DFT results

1. monoclinic HfO2 (P21/c), Os on Hf's site, net spin 1 μB at charge -1 and 0 μB at charge -2: HISS (remark: the host also self-traps holes; such values missed their lab check) vertical emission energy if radiative (hole capture at charge -2) 4.22 eV, vertical photoionization energy (hole release from charge -1) 6.42 eV